Calculated properties

Within r2SCAN+D3(BJ), KLiMg2As2 (No. 99) is found to have a calculated minimum direct band gap of 1.659 eV. Within Stillinger-Weber (force field), CdHgS2 (No. 160) (remark: without LO-TO splitting) is found to have a highest optical phonon frequency at Γ of 375 cm⁻¹. Within r2SCAN+D3(BJ)-ATM, K2MoOF5 (I4mm) is found to have an E_f of -2.9 eV per atom. Within LDA, HfSn2 (I4/mmm) (on the lattice of NbSn2) is found to have a D(E) averaged from about 0.2 eV below to about 0.2 eV above EF of 0.842 states/eV per atom and a mean Fermi speed of 5.045 10⁵ m/s. K3H2F (Immm) (at 4.5 GPa) was studied in PBEsol (remark: without LO-TO splitting), where its highest optical phonon frequency at Γ equals 825 cm⁻¹. Ca2Co3Cu (No. 166) was studied in r2SCAN, where its total magnetic moment per atom equals 0.6 μB/atom. Within PET-OMat-S (machine-learned potential), Ti3CuAl2 (No. 156) is found to have a GH of 30.85 GPa, a modulus of elasticity (Hill average) of 83.82 GPa, a single-crystal elastic constant C11 of 122.1 GPa, a single-crystal elastic constant C12 of 81.71 GPa, a single-crystal elastic constant C13 of 75.07 GPa and a single-crystal elastic constant C33 of 194.9 GPa. Within PET-OMat-S (machine-learned potential), Mg3ZnO4 (No. 44) is found to have a volume per atom of 11 A^3/atom. Within AM05+U, CuZnHgBSe4 (I-4) is found to have an average electron effective mass of 0.09 m_e. Within LDA, TaPd2Al (P4/mmm) is found to have a min. optical phonon freq. at Γ (imag. as negative) of 118.1 cm⁻¹. Within HSE12, Ir2In2B (No. 71) is found to have a min. optical phonon freq. at Γ (imag. as negative) of 85.70 cm⁻¹. Within rVV10, ScSb3Se3Te3 (Pm) is found to have an E_f of -0.5 eV per atom.